DFT results

Within DFT-PBE, Hg4Zn6Te5SSe4 in Pm, #6 is found to have an energy of mixing ΔE_mix (reference states: Hg2Zn3S3Se2 and Hg2Zn3Te3Se2, both in space group R3m) of 6.088 meV atom⁻¹.